r2SCAN meta-GGA gives intermetallic HfPd4Al5 (P4/mmm, No. 123) (remark: metallic, and in good metals electrons carry most of the heat) a Pugh's ductility index (B/G) of 2.50, a longitudinal elastic wave velocity (vl) of 5.42 km/s, a shear sound velocity of 2.77 km/s, a Debye velocity of 3.10 km/s, a Debye temperature (ΘD) of 374 K and a κph,min of 1.0 W/(m·K). r2SCAN+rVV10 gives intermetallic CdBi2 (I4122, No. 98) a second-order elastic constant C11 of 33.4 GPa, a second-order elastic constant C12 of 32.2 GPa, a second-order elastic constant C13 of 27.7 GPa, a second-order elastic constant C33 of 52.6 GPa, a second-order elastic constant C44 of 17.7 GPa and a second-order elastic constant C66 of 23.4 GPa.